Si, Zn_Si-N_Si associate, total magnetic moment 1 μB for q = 0 and 0 μB for q = -1
functional: DD-r2SCAN
remark: from an extrapolated curve; such barriers missed their lab check, and real ones can be far lower
electron capture barrier from Marcus theory (initial charge state 0): 1.11 eV
classical h⁺ capture barrier (CCD curve crossing, q_initial = -1): 0.07 eV
Marcus barrier for valence-band hole capture by the -1 charge state: 0.02 eV

amorphous GaZnO_x (Ga/Zn = 1/1), O atom (neighbours Ga at 1.84 Å (which has 4 O), Ga at 1.96 Å (5 O), Zn at 2.02 Å (4 O); 1.92 Å from the defect) at an O vacancy (charge +2; the missing O was bonded to 2 Ga and 1 Zn; nearest metals Ga at 1.9 Å, Ga at 2.0 Å, Zn at 2.2 Å, Zn at 3.1 Å and Ga at 3.2 Å), broadened by 1 eV, energy scale aligned to the experimental peak of ZnO
functional: r2SCAN with half a core hole
remark: not checked against measurements; a learned potential made the glass
O K-edge XANES peak height (absolute cross section, peak 1 of 3): 1.17 Mb
O K-edge absorption cross section at the 2nd of 3 peaks: 1.06 Mb
O K-edge absorption cross section at the 3rd of 3 peaks: 0.52 Mb

β-Si3N4(0001) with NH2 at 6.0 × 10¹⁴ cm⁻² and NH at 6.0 × 10¹⁴ cm⁻², reaction N-H* + TiCp(NMe2)3 → N-Ti(C5H5)(NMe2)2* + HNMe2 (first ligand exchange), 1.50 nm² surface cell
functional: r2SCAN+rVV10
ΔZPE (adsorbed reactants → transition state): -0.05 eV
zero-point correction to ETS − E(separated reactants): -0.05 eV
ZPE correction to the pre-reaction adsorption energy: 0.01 eV
zero-point vibrational energy (ZPVE) correction to the energy of reaction, from separated reactants to separated products: -0.03 eV

shorted capacitor of wurtzite Al0.67Sc0.33N (0001) on Pt(111) and under Nb-ended NbN(111), 8 cation planes thick, ordered alloy with zigzag chains of the rarer cation, fcc Pt and rock-salt NbN strained to fit the film, abrupt single-domain model, polarized away from the top interface
functional: r2SCAN+rVV10
remark: not checked against measurements; the top electrode is strained by up to 5.0%
out-of-plane zero-field polarization of the structure at the film center, relative to the layered hexagonal phase: 111.2 μC/cm2
electric displacement at the centre of the film: 114.1 μC/cm2
out-of-plane strain at the film centre with respect to bulk constrained to the same in-plane lattice: 0.5 %

6-layer WS2 in the AbA CaC AbA BcB AbA BcB stacking sequence, stacking sequence read from the bottom up, capital letters denote anions
functional: rev-vdW-DF2
remark: not checked against measurements
lattice constant (fixed at the monolayer value): 3.170 Å
electrostatic potential difference (vacuum above minus vacuum below): -61.1 mV
out-of-plane polarization P_2D (positive upward): -0.541 pC/m

zinc-blende BN, H_i-Si_B associate, charge +1, spin 1/2, about C3v symmetry, nucleus: B with 4 N at 1.53 to 1.60 Å and 1 H at 1.60 Å, 1.6 Å from the atom with the most spin, mean of 3 alike
functional: DFT-HSE06
remark: this charge is never the stable one
¹¹B quadrupolar coupling constant CQ: -0.59 MHz
η_EFG: 0.44
∫(ρ↑ − ρ↓) dV over the atom's Voronoi cell: 0.002 electrons
s-projected spin magnetization within the atom's PAW sphere: 0.002 electrons
p-projected spin magnetization within the atom's PAW sphere: -0.008 electrons

monoclinic HfO2 (space group P21/c), La_Hf-Al_Hf associate, charge -1, spin 1/2, about C1 symmetry, nucleus: Al with 6 O at 1.85 to 2.22 Å, part of the defect, 1.87 Å from the atom with the most spin
functional: r2SCAN on HSE06 geometries
remark: this charge is never the stable one
²⁷Al CQ: -4.26 MHz
∫(ρ↑ − ρ↓) dV over the atom's Voronoi cell: -0.004 electrons

Si0.5Ge0.5(100)-(2×1) slab with every dimer atom bonded to a single Cl, etch step Cl2(g) → 2 Cl (together on the site's own Si), with the surface's Ge-Si (the named bond) and Si-Cl parted, and Ge-Cl formed (the first reaction of Cl2 near the Si-Ge back bond of (*Ge)(*Si)SiCl2; once the site has reacted with 1 Cl2), surface unit cell of 1.22 nm²
functional: HSE06-D3(BJ)//r2SCAN+rVV10
remark: not checked against measurements; includes the strain of a crowded layer; one random arrangement of the alloy
adsorption energy of the reactant in the initial state, negative when bound: -0.22 eV
product energy with respect to the separated reactants: -2.16 eV